First-principles data

We ran HSE06-D3(BJ) on r2SCAN+rVV10 geometries on a bilayer of GaSe-type GaInSe2 (Se-Ga-In-Se from the bottom) on SnSe2 midway between AbC AbbA and AbC BccB stacking (stacking written from the bottom layer up, anion sites capitalized, lattice mismatch fully accommodated by strain) (remark: not checked against measurements) and found that its electrostatic potential difference (vacuum above minus vacuum below) is -235.1 mV.
When a 4-layer stack of GaS in AbbA BccB CbbC BccB stacking (sites lettered from the bottom, anions in capitals) is calculated with HSE06-D3(BJ) on r2SCAN+rVV10 geometries (remark: not checked against measurements), the electrostatic potential difference (vacuum above minus vacuum below) is -7.3 mV and the out-of-plane polarization P_2D (positive upward) is -0.065 pC/m.
When a bilayer of ZrSSe (S-Zr-Se from the bottom) on ZrS2 in AbC AbC stacking (sites lettered from the bottom, anions in capitals, strained to a common lattice) is calculated with rev-vdW-DF2 (remark: not checked against measurements), the electrostatic potential difference (vacuum above minus vacuum below) is -15.5 mV, the rigid-layer shear mode frequency is 19.7 1/cm and the interlayer breathing mode frequency in the rigid-layer approximation is 39.6 1/cm.